Crystal & Symmetry & Method & Compression modulus [GPa] & experiment \\
\hline
Mn7Ni4Al5 & P-43m & r2SCAN & 120 & - \\
YCuO2 & P2/c & r²SCAN+U & 128 & - \\
Pb3O4 & Pbam & r2SCAN & 43 & - \\
La2HgThO6 & R-3m & r2SCAN & 120 & - \\
V2BeB5 & Cm & r2SCAN & 239 & - \\
Si4As2O11 & P1 & r2SCAN & 22 & - \\
Y5Mg4In17Sn4N30 & P3 & r2SCAN & 132 & - \\
Cd2AsP & P212121 & r²SCAN+rVV10 & 67 & - \\
V2O5 (vanadia) & P4 & r²SCAN+rVV10 & 39 & V2O5 (Pmmn): bulk modulus = 50 GPa \\
CdTe2 & Pa-3 & r2SCAN & 43 & - \\
KBeN & I4/mmm & r2SCAN & 33 & - \\
Au4Sn & R-3m & r²SCAN+rVV10 & 86 & - \\